[DFT (r2SCAN)] Ca7ZnSc16Se32 (C2/m): magnetization M = 0.00 Bohr magnetons per atom
[DFT (r2SCAN)] Ti6Sn2P (P-62m): magnetization M = 0.00 Bohr magnetons per atom
[DFT (r2SCAN)] RuRh (P-3m1): magnetization M = 0.00 Bohr magnetons per atom
[r²SCAN+U] La3SmFe4O12 (Pm) (remark: 4f moments left out): magnetization M = 0.00 Bohr magnetons per atom
[DFT (r2SCAN)] LuRh3C (Pm-3m): magnetization M = 0.00 Bohr magnetons per atom
[DFT (r2SCAN)] CuGe12Si16P3 (P1): magnetization M = 0.00 Bohr magnetons per atom
[rev-vdW-DF2] YAlC (Cmcm): magnetization M = 0.00 Bohr magnetons per atom
[DFT (r2SCAN)] LaCr4Al8 (I4/mmm): magnetization M = 0.00 Bohr magnetons per atom
[DFT (r2SCAN)] Ca16CuSi7O32 (P1) (remark: the magnetic order is undecided): magnetization M = 0.05 Bohr magnetons per atom
[hybrid DFT (HSE06)] Cu2InGaS4 (I-42m): magnetization M = 0.00 Bohr magnetons per atom
[r²SCAN+rVV10] Bi24MoSb7Te48 (Cm) (remark: the magnetic order is undecided): magnetization M = 0.04 Bohr magnetons per atom
[r²SCAN+rVV10] Hg2Cd2ZnTe5 (I-4m2): magnetization M = 0.00 Bohr magnetons per atom